Computed values

Task: estimate the r²SCAN result for Sr2MgPt4As3 (P-4m2).
Answer: V/N 20 Å3/atom

Q: What does r²SCAN+rVV10 shifted to the HSE06 gap give for BiAsS3 (Pnma, #62)?
A: The computed absorption threshold measured from the band-gap energy is 0.50 eV, the photon energy at which the direct absorption coefficient reaches 10 μm⁻¹ is 2.18 eV, the direct-transition absorption coefficient α(589 nm) is 6.7 per μm and the limiting efficiency of a 0.5-micrometre-thick solar cell based on the direct absorption spectrum is 20.0 %.

Q: What does r²SCAN+U give for Fe2Sr3TeO9 (P-3c1, #165)?
A: The conduction-band density-of-states effective mass is 4.8 m₀, the conduction-band effective DOS at 300 K is 2.6e+20 cm⁻³, the energy offset of the next same-spin conduction band is 0.00 eV, the hole effective mass m_h* is 3.6 m₀, the m*_DOS,h is 5.5 m₀ and the effective density of states for holes at T = 300 K is 3.3e+20 cm⁻³.

Q: What does HSE06 give for Fe5WP6O24 (P1, #1)?
A: The computed energy gap is 1.9 eV.

Task: estimate the r²SCAN result for Ca4Au3As (I4/mmm).
Answer: incompressibility 56 GPa

Q: What does r²SCAN+rVV10 give for Fe2VTe3 (P21/m)?
A: The average Bader volume of Fe is 13.4 Å³, the average Bader volume of V is 11.8 Å³ and the average Bader volume of Te is 35.8 Å³.

Q: What does r²SCAN give for InBiCa2O6 (P21/c, #14)?
A: The incompressibility is 140 GPa.

Task: estimate the r²SCAN+U result for NpCs4F10 (I4/m, #87).
Answer: mean Bader charge on cesium atoms 0.93 e, mean Bader charge on neptunium atoms 3.21 e and mean Bader charge on fluorine atoms -0.69 e

Task: estimate the r²SCAN result for In2Ag3Ca (P63/mmc, #194).
Answer: dip position in the reflection spectrum 630 nm and dip reflectivity R_dip 66 %

Q: What does r²SCAN give for AlIrRhMn (F-43m, #216)?
A: The average Bader volume of Mn is 9.5 Å³, the average Bader volume of Rh is 18.1 Å³, the average Bader volume of Ir is 22.1 Å³ and the average Bader volume of Al is 5.0 Å³.

Q: What does r²SCAN give for RhMnBaAs2 (I-4m2, #119)?
A: The heat of formation is -0.9 eV per atom.

Task: estimate the r²SCAN+rVV10 result for Ti3TaSe8 (R-3m).
Answer: bare Drude plasma energy 2.78 eV, minimum unscreened ħω_p over polarizations 1.10 eV, first (lowest) plasmon energy 19.79 eV, −Re(ε)/Im(ε) at a wavelength of 633 nm 0.03, total solar absorptance of an opaque surface 60 % and visible transmittance T_vis at a film thickness of 10 nm 61 %

Task: estimate the r²SCAN+U result for Ni2FeO5B ludwigite.
Answer: incompressibility 191 GPa

Q: What does r²SCAN give for Ga4Mg3 (Immm, #71)?
A: The interband part of Im ε(ω) at a photon energy of 0.5 eV is 101, the interband part of Im ε(ω) at a photon energy of 0.75 eV is 104, the interband part of Im ε(ω) at a photon energy of 1 eV is 68, the interband part of Im ε(ω) at a photon energy of 1.25 eV is 41, the interband part of Im ε(ω) at a photon energy of 1.5 eV is 32 and the interband part of Im ε(ω) at a photon energy of 2 eV is 30.

Task: estimate the r²SCAN result for Sn4AuCa5 (P4/mmm, #123).
Answer: first-neighbor distance r(Ca–Au) 3.11 Å and first-neighbor distance r(Ca–Sn) 3.32 Å

Task: estimate the r²SCAN result for Ga2ZnCoBa (P4/mmm, #123).
Answer: plasma frequency 2.44 eV, RMS Fermi velocity 4.00 ×10⁵ m/s, bulk resistivity × electron mean free path 35.6 ×10⁻¹⁶ Ω m², ω_p,min 2.27 eV, Drude plasma energy (maximum over directions) 2.52 eV and ρλ product along the best axis 33.7 ×10⁻¹⁶ Ω m²